Simulation summary

With CCSD(T)//ωB97X-D3(BJ), we obtain for the SnH2⁺ (weakly bound adduct) + Cl + 2e⁻ channel in electron-impact ionization of gas-phase SnH2Cl (remark: not checked against measurements) a thermochemical threshold at 0 K of 10.52 eV.
With r²SCAN+rVV10//rev-vdW-DF2, we obtain for VP4 (C2/c) (remark: only collinear orders in a small cell were searched) a net magnetisation per formula unit of 0.00 μ_B and a largest local moment of 1.26 μ_B.
With scalar-relativistic PBE0, we obtain for the Rb–Ba pair (neutral atoms, isolated) (lowest electronic state found, head-on collision, vs. center-of-mass energy) (remark: not checked against measurements) a r_min at 1 eV of 2.943 Å, a r_min at 3 eV of 2.460 Å, a r_min at 10 eV of 2.028 Å, a r_min at 30 eV of 1.660 Å, a r_min at 100 eV of 1.287 Å and a r_min at 300 eV of 0.971 Å.
Calculations on antipolar orthorhombic (Pbca) ZrO2 with Gd on 6.25% of the cation sites and compensating vacancies on 1.56% of the O sites (clamped to the polar phase's (111) plane at 0% biaxial strain, in its own lowest orientation, one quasi-random Zr30Gd2O63 cell) with r²SCAN+rVV10 (remark: not checked against measurements) yield an energy relative to the polar o-phase (Pca2_1) film of -7.9 meV per formula unit.
Calculations on a C atom (bonded to 3 H and C; one of 2 alike) of intact adsorbed AlMe2(OiPr) on OH-terminated α-cristobalite SiO2(101) bearing 4.9 single Si–OH groups per square nanometer (coverage = 0.61/nm2) with HSE06 ΔSCF on r²SCAN+rVV10 geometries (remark: not checked against measurements) yield a C 1s core-level shift with respect to C bound to 3 H and one C in gas-phase dimethylaluminum isopropoxide (DMAI) of -0.24 eV.
With rev-vdW-DF2 on r²SCAN+rVV10 geometries, we obtain for the reaction P=O + H2O → P(OH)-OH of one molecule with one P=O bond in BPSG with an atomic ratio B:P:Si = 3:2:14 (modeled as Si28B6P4O75) (lowest value found among bonds of this type) (remark: barely checked against measurements; the glass is a bond-switching model; probably about 0.2 eV too low, to judge by coupled cluster on molecules; a higher saddle may lie on the way) a barrier height ΔE‡ relative to the infinitely separated molecule and glass of 0.49 eV.
Calculations on two H at a single O vacancy site in InGaZnO4 in the amorphous phase (averaged across sites) with HISS + transition-state theory with r²SCAN prefactors (remark: a learned potential made the glass; not checked against measurements) yield an order of magnitude (log10) of the per-second rate of the lowest-barrier H hop among the metals at 100 °C, charge state 0 of 2.1, an order of magnitude (log10) of the per-second rate of the lowest-barrier H hop among the metals at 250 °C, charge state 0 of 5.2 and an order of magnitude (log10) of the per-second rate of the lowest-barrier H hop among the metals at 400 °C, charge state 0 of 7.0.
With rev-vdW-DF2//r²SCAN+rVV10, we obtain for a neutral Sn atom on Si's site in clean Si(001)-2×1, strained by −3.0% in its plane (2.22 nm² cell) (remark: r2SCAN+rVV10 missed its lab check) an E_seg, 9th → 6th layer (negative if favorable) of -0.03 eV.
With r²SCAN + Boltzmann transport with a constant relaxation time, we obtain for BaSn5 (P6/mmm) (DFT-r2SCAN optimised crystal structure) (remark: this method missed its lab check on Hall coefficients for a constant mean free path; so anisotropic that a polycrystal's value can lie far from the mean) a 295 K ordinary Hall coeff. (low field, B along a, − for electrons, + for holes) of 1.99 ×10⁻¹⁰ m³/C, a low-field ordinary Hall coefficient RH at 295 K for B ∥ c of -0.774 ×10⁻¹⁰ m³/C and a direction-averaged ordinary low-field Hall coefficient RH at 295 K (negative for electrons) of 1.07 ×10⁻¹⁰ m³/C.
Calculations on bis(ethylcyclopentadienyl)ruthenium adsorbed on a full inhibitor layer of (dimethylamino)trimethylsilane (bound by SiMe3(NMe2) → SiC5H14N* + ½ H2; 2.0 per nm²), less one molecule per cell, on clean Co(0001) surface (surface cell area 1.47 nm²) with transition-state theory on r²SCAN+rVV10 (remark: not checked against measurements; with estimated vibrations) yield an Arrhenius desorption activation energy of the intact molecule at 250 °C of 1.17 eV, a log10 A (s⁻¹), molecular desorption, 250 °C of 18.2, a decadic logarithm of the molecular desorption rate constant in s⁻¹ at 150 °C of 4.3, a decadic logarithm of the molecular desorption rate constant in s⁻¹ at 250 °C of 7.0 and a decadic logarithm of the molecular desorption rate constant in s⁻¹ at 350 °C of 8.8.
With HSE06, we obtain for Ge_N in wurtzite aluminum nitride (P63mc) (charge 0, spin 1/2, about C1 symmetry, nucleus: Ge with 4 Al at 2.24 to 2.28 Å, part of the defect and with the most spin) a ⁷³Ge quadrupolar coupling constant of -134 MHz, an asymmetry parameter of the electric-field-gradient (EFG) tensor of 0.11, a ∫(ρ↑ − ρ↓) dV over the atom's Voronoi cell of 0.456 electrons, an integrated s spin density inside the atomic PAW sphere of 0.004 electrons, a p-orbital spin population in the atom's PAW sphere of 0.315 electrons and an atomic d spin population ρd (PAW sphere) of 0.003 electrons.
With r²SCAN + T-matrix and Boltzmann transport, we obtain for P_N in beta-silicon nitride (N(6h) site, q = 0, P relaxed off-center, defect concentration 1×10²⁰ cm⁻³) (remark: this method missed its lab check; this method makes the pure crystal's conductivity far too high) a mean inverse phonon lifetime at 2 THz from the defect mass difference alone of 0.051 ns⁻¹, a mean inverse phonon lifetime at 3 THz from the defect mass difference alone of 0.46 ns⁻¹, a mean inverse phonon lifetime at 4 THz from the defect mass difference alone of 1.2 ns⁻¹, a mean inverse phonon lifetime at 6 THz from the defect mass difference alone of 26 ns⁻¹, a mean inverse phonon lifetime at 8 THz from the defect mass difference alone of 36 ns⁻¹ and a mean inverse phonon lifetime at 12 THz from the defect mass difference alone of 28 ns⁻¹.
Calculations on the reaction Si-C + NH3 → Si-NH2 + H-C of one molecule with one Si-C bond in a-SiC:H (42 at.% H, Si40C44H60) (for cleavage of one typical Si–C bond of length 1.9 Å, Si center bound to 4 C, departing C bound to 2 H and 2 Si, angles at C of 106°, 108° and 109° to the bond) with r²SCAN+rVV10 (remark: the glass is a bond-switching model) yield a ZPE correction to the energy of the reactant complex (relative to the isolated molecule and pristine glass) of 0.10 eV, a ΔE_ZPE at the TS (vs. free gas + empty glass) of 0.03 eV and a reaction-energy zero-point correction ΔZPE (free gas and pristine glass as reference) of 0.15 eV.
Calculations on the C–P pair (neutral atoms, isolated) (different orbitals for different spins, lowest state found) with scalar-relativistic r²SCAN yield a net unpaired electron count at an internuclear distance of 0.07 Å of 3, a net unpaired electron count at an internuclear distance of 0.1 Å of 3, a net unpaired electron count at an internuclear distance of 0.125 Å of 1, a net unpaired electron count at an internuclear distance of 0.15 Å of 1, a net unpaired electron count at an internuclear distance of 0.2 Å of 1 and a net unpaired electron count at an internuclear distance of 0.25 Å of 1.
Calculations on a C vacancy (charge +2; 3.8 Å into the 4H-SiC from the interface; nearest its centre are Si at 2.0 Å, Si at 2.0 Å and Si at 2.0 Å) in a stack of SiO2 on (11-20) 4H-SiC with PBEsol on HSE06 geometries (remark: atoms' shifts narrowly missed their lab check; one small model of the interface) yield an initial-state shift in the 2p binding energy of one silicon atom caused by the defect centered 3.6 Å away of 0.91 eV.
Calculations on Br atom transfer from adsorbed AlBrCl to the Al-terminated Al3Ta(110) surface, leaving AlCl* with rev-vdW-DF2 (remark: this method puts whole depositions too far uphill) yield a reaction energy at infinite separation of the adsorbed species of 0.47 eV.
Calculations on the In–I pair (neutral atoms, isolated) (lowest electronic state found, head-on collision, vs. center-of-mass energy) with scalar-relativistic r²SCAN (remark: not checked against measurements) yield a r_min at 1 eV of 2.051 Å, a r_min at 3 eV of 1.967 Å, a r_min at 10 eV of 1.787 Å, a r_min at 30 eV of 1.546 Å, a r_min at 100 eV of 1.252 Å and a r_min at 300 eV of 1.000 Å.
Calculations on heavily doped SiGe (F-43m) with 3.12% substitution of Si by B ([B] = 7.3×10²⁰ cm⁻³) (atomically ordered alloy, neutral dopants on a regular lattice, r2SCAN cell of the dopant-free crystal, SOC off) with TASK on r²SCAN geometries (remark: not checked against measurements) yield a change in VBM energy due to doping, with the host atom cores as reference of 0.084 eV, an unfolded weight at the valence band edge Ev of 99 %, a proportion of the VBM wavefunction residing on B of 1.7 %, a doping-induced conduction band edge shift (aligned at the host cores) of 0.065 eV, a conduction-band-edge spectral weight after doping of 100 % and a proportion of the CBM wavefunction residing on B of 0.8 %.
Calculations on interstitial H in zinc-blende CdTe (F-43m) (in its lowest form at each charge) with r2SCAN (remark: not checked against measurements) yield a transition level ε(+/-) measured from the VBM of 1.02 eV, a pressure derivative of the (+1/-1) level position above the valence-band maximum of -69 meV/GPa and a pressure coefficient of EC − ε(+1/-1) of 149 meV/GPa.
With HSE06 on r²SCAN+rVV10 geometries, we obtain for (Al, P) co-doped rutile TiO2 with 1 Al and 1 P on Ti sites in 16 formula units (lowest-energy configuration found, zero stress, space group P1) (remark: not checked against measurements; the rutile cell can't hold a distortion that may lower it) a calculated band gap of 3.54 eV.
With r²SCAN+rVV10, we obtain for NH2 adsorbed on Si(100)-(2×1), with one NH2 and one H on each dimer, and every NH2 on the same side of the row (molecularly adsorbed at 0.85 per nm²) (remark: at best metastable, as a reacted form is lower in r2SCAN+rVV10; a bond of the surface opens; some Bader basins are ill defined) an adsorbate charge state from Bader charge analysis (net charge, electron gain negative) of -0.80 e.
With PBEsol, we obtain for tetragonal (P42/nmc) ZrO2 with Gd on 6.25% of the cation sites and compensating vacancies on 1.56% of the O sites (stress-free, one quasi-random Zr30Gd2O63 cell) (remark: the same calculation in r2SCAN+rVV10 missed its lab check) a mean static k value at fixed strain of 43.8, a lowest principal clamped static permittivity ε^S of 23.0, an intermediate principal value of the clamped static dielectric tensor of 52.8 and an ε_max^S (static, largest principal value) of 55.6.
With ωB97M-V//ωB97X-D3(BJ), we obtain for the fragmentation pathway [AlCl2(NiPr2)]⁺ → AlCl(NiPr2) + [Cl]⁺ (gas phase) (remark: not checked against measurements) a 0 K dissociation energy of 10.37 eV.
With a collision-limit estimate on CCSD(T)//PBE0-D3(BJ), we obtain for the gas-phase reaction AsCl2(OMe) → AsCl2 + OMe (remark: not checked against measurements) a log10 of the upper limit to the high-pressure-limit rate constant (s⁻¹) at 200 °C of -15.6, a log10 of the upper limit to the high-pressure-limit rate constant (s⁻¹) at 300 °C of -9.6 and a log10 of the upper limit to the high-pressure-limit rate constant (s⁻¹) at 400 °C of -5.4.